Computed values

Q: What does r2SCAN+rVV10//rev-vdW-DF2 give for the reaction Ir(MeCp)(chd)(g) + 41/3 O2(g) → Ir(s) + 12 CO2(g) + 25/6 H2(g) + 10/3 H2O(g) (chd: 1,3-cyclohexadiene) (remark: this method missed its lab check, putting depositions too far uphill)?
A: The reaction energy from total electronic energies is -55.20 eV, the ΔG_rxn (200 °C, each gas at 1 bar) is -58.25 eV, the ΔG_rxn (300 °C, each gas at 1 bar) is -58.80 eV and the ΔG_rxn (400 °C, each gas at 1 bar) is -59.38 eV.

Q: What does r2SCAN+rVV10//rev-vdW-DF2 give for the reaction 2 MoO2Cl2(g) → Mo(s) + MoCl4(g) + 2 O2(g) (remark: this method missed its lab check, putting depositions too far uphill)?
A: The reaction energy from total electronic energies is 9.74 eV, the ΔG_rxn (200 °C, each gas at 1 bar) is 9.00 eV, the ΔG_rxn (300 °C, each gas at 1 bar) is 8.86 eV and the ΔG_rxn (400 °C, each gas at 1 bar) is 8.71 eV.

Q: What does rev-vdW-DF2 give for the reaction Ru(acac)2(CO)2(g) + 18 H2O(g) → Ru(s) + 12 CO2(g) + 25 H2(g) (acac: acetylacetonate) (remark: this method missed its lab check, putting depositions too far uphill)?
A: The reaction energy from total electronic energies is 9.39 eV, the ΔG_rxn (200 °C, each gas at 1 bar) is -4.68 eV, the ΔG_rxn (300 °C, each gas at 1 bar) is -6.66 eV and the ΔG_rxn (400 °C, each gas at 1 bar) is -8.70 eV.

Q: What does rev-vdW-DF2 give for the reaction Rh(hfac)(CO)2(g) + 5/4 N2H4(g) → Rh(s) + CF3CHO(g) + 2 HCN(g) + 3 CO(g) + 1/4 N2(g) + 3 HF(g) (hfac: hexafluoroacetylacetonate) (remark: this method missed its lab check, putting depositions too far uphill)?
A: The reaction energy from total electronic energies is 3.43 eV, the ΔG_rxn (200 °C, each gas at 1 bar) is -2.42 eV, the ΔG_rxn (300 °C, each gas at 1 bar) is -3.51 eV and the ΔG_rxn (400 °C, each gas at 1 bar) is -4.60 eV.